r2SCAN ΔSCF on r2SCAN+rVV10 geometries run on hydroxylated hexagonal La2O3(0001) (10.0 OH/nm²), Cl atom (in Cl5Si2; bonded to Si) of the adsorbed product of the step O-H* + Si2Cl6 → O-Si(SiCl3)Cl2* + HCl (SiCl3 = trichlorosilyl), coverage 0.83 per nm² (remark: not checked against measurements; one of several forms of this termination; the surface is metastable, as it has a lower form; the product may have lower forms) finished: Cl 2p3/2 CLS in the initial-state approximation, relative to Cl bonded to Si in isolated Si2Cl6 molecules = -3.47 eV
r2SCAN ΔSCF on r2SCAN+rVV10 geometries run on Br-terminated Si(100)-(2×1) (one Br per dimer atom), Cl atom (in Cl2MoO2; bonded to Mo; one of 2 alike) of reacted MoO2Cl2 (turned into BrCl2MoO2 (with Br from the slab, on Si)), coverage 0.85 per nm² (remark: not checked against measurements; other products may be lower) finished: Cl 2p3/2 CLS in the initial-state approximation, relative to Cl bonded to Mo in isolated MoO2Cl2 molecules = -0.74 eV